DFT (r2SCAN) run on SiC (P63mc), P on Si's site at the Si core of the basal 90° Shockley partial, 4H polytype, Burgers vector 1/3⟨1-100⟩, line along ⟨11-20⟩, glide plane (0001), core structure: glide set, with the single-period reconstruction, one defect per 12.3 Å of line finished: nearest-neighbor distance of P at the dislocation core, charge state +1 = 1.80 angstrom, Löwdin atomic charge of P at the dislocation core (defect charge state +1) = 0.90 e, lowest-energy site to core center distance (q = +1) = 1.3 angstrom, ΔV/V (Voronoi) of its most favorable site in the clean core (q = +1) = 10.5 %
DFT (r2SCAN) run on BAs (F-43m), P_B at the B core of the 90° Shockley partial dislocation, Burgers vector 1/6⟨112⟩, line along ⟨110⟩, glide plane (111), core structure: glide set, with the double-period reconstruction, one defect per 13.5 Å of line finished: d_min(P–X) in bulk, X = any neighboring atom, charge state +2 = 2.29 angstrom, Löwdin partial charge of P in the bulk for the +2 charge state = 0.20 e